DFT results

Within r²SCAN ΔSCF on r²SCAN+rVV10 geometries, an N atom (bonded to 3 C and Al) of intact adsorbed AlH3(NMe3) on bare Mo(110) (coverage 0.89 per nm²) (remark: its lab check passed, but had no case like this; at best metastable, as a reacted form is lower; the hole is probably overscreened in this small cell) is found to have a N 1s binding energy (referenced to the Fermi level, calibrated to one measured line) of 402.11 eV.
Within PBEsol ΔSCF on r²SCAN+rVV10 geometries, an N atom (bonded to 2 C and Hf; one of 2 alike) of intact adsorbed Hf(NMe2)4 on surface-hydroxylated anatase TiO$_{2}$(001) (4.7 OH_t/nm²) (areal coverage of 0.78 per square nanometer) (remark: its lab check passed, but had no case like this; the real surface's full reconstruction is left out; at best metastable, as a reacted form is lower) is found to have a N 1s core ionization energy (relative to the vacuum level of the surface with no adsorbate, calibrated using one experimental peak) of 403.08 eV.
Within RPBE ΔSCF on r²SCAN+rVV10 geometries, an N atom (in C12H30N4W; bonded to 2 C and W) of reacted W(NtBu)2(NMe2)2 (split into C10H24N3W (on N and Ta) and C2H6N (on Ta)) on structurally distorted (100)-oriented cubic TaN with a bare surface (areal coverage of 0.65 per square nanometer) (remark: its lab check passed, but had no case like this; the thin slab distorts; the surface is metastable, as it has a lower form; the slab is probably too thin, so it may be 0.4 eV off; other products may be lower; the hole is probably overscreened in this small cell) is found to have a N 1s binding energy (referenced to the Fermi level, calibrated to one measured line) of 398.82 eV and a N 1s relative binding energy (substrate line set to zero) of 0.37 eV.
An N atom (bonded to 2 C and Hf; N-C 1.45 Å, N-Hf 2.00 Å) of intact adsorbed HfCp(NMe2)3 on (2×1)-reconstructed Si(100) surface with each dimer atom capped by one F (areal coverage of 0.85 per square nanometer) was studied in PBEsol ΔSCF on r²SCAN+rVV10 geometries (remark: its lab check passed, but had no case like this; partly dissociated, with a bond stretched by over 18%; at best metastable, as a reacted form is lower), where its N 1s core ionization energy (relative to the vacuum level of the surface with no adsorbate, calibrated using one experimental peak) equals 404.13 eV.
An N atom (bonded to 2 C and Sn, and to Ni of the surface; one of 2 alike) of intact adsorbed Sn(NMe2)4 on NiSi(010) (clean surface, Pnma indexing, b = shortest axis) (areal coverage of 0.44 per square nanometer) was studied in RPBE ΔSCF on r²SCAN+rVV10 geometries (remark: its lab check passed, but had no case like this; the thin slab distorts; the surface is metastable, as it has a lower form; at best metastable, as a reacted form is lower), where its N 1s binding energy (referenced to the Fermi level, calibrated to one measured line) equals 397.36 eV.
Within r²SCAN ΔSCF on r²SCAN+rVV10 geometries, an N atom (in a molecule with no bond to the surface; bonded to C and Mo; one of 2 alike) of intact adsorbed Mo(NtBu)2(NMe2)2 on β-Si$_{3}$N$_{4}$(0001) slab terminated by 6.0 NH$_{2}$ and 6.0 NH per square nanometer of surface (areal coverage of 0.67 per square nanometer) (remark: its lab check passed, but had no case like this) is found to have a N 1s core ionization energy (relative to the vacuum level of the surface with no adsorbate, calibrated using one experimental peak) of 401.51 eV, a N 1s relative binding energy (substrate line set to zero) of 1.09 eV, an initial-state N 1s chemical shift referenced to the substrate signal of 1.62 eV and a N 1s final-state shift vs. the substrate line of -0.53 eV.
A surface N atom (bonded to 3 Ga, and to Ga of the adsorbate; 1.7 Å below the adsorbate-free surface's top heavy atom) beside the adsorbed product of the step N-H* + GaMe3 → N-GaMe2* + CH4 on GaN(10-10), with one NH2 on each top Ga and one H on each top N (coverage 1.01 per nm²) was studied in PBEsol ΔSCF on r²SCAN+rVV10 geometries (remark: its lab check passed, but had no case like this; the product may have lower forms), where its N 1s core ionization energy (relative to the vacuum level of the surface with no adsorbate, calibrated using one experimental peak) equals 401.26 eV and its N 1s relative binding energy (substrate line set to zero) equals 0.03 eV.
An N atom (bonded to 2 C and Hf; one of 2 alike) of intact adsorbed Hf(NEtMe)4 on ($\bar{1}$11)-oriented monoclinic ZrO$_{2}$ after surface hydroxylation (4.5 × 10¹⁴ OH/cm² in bridging sites) (areal coverage of 0.75 per square nanometer) was studied in r²SCAN ΔSCF on r²SCAN+rVV10 geometries (remark: its lab check passed, but had no case like this; at best metastable, as a reacted form is lower; a bond of the surface opens), where its N 1s core ionization energy (relative to the vacuum level of the surface with no adsorbate, calibrated using one experimental peak) equals 401.78 eV.